Calculated properties

[r2SCANh] Cs2W3O9(TeO3) (P63) (remark: of the electrons alone, at long wavelengths): refractive index = 1.97, birefringence = 0.140
[B3LYP] B1 strontia (remark: of the electrons alone, at long wavelengths): refractive index = 1.82, birefringence = 0.000; vs experimental value: refractive index = 1.856 (rock-salt, at 656 nm)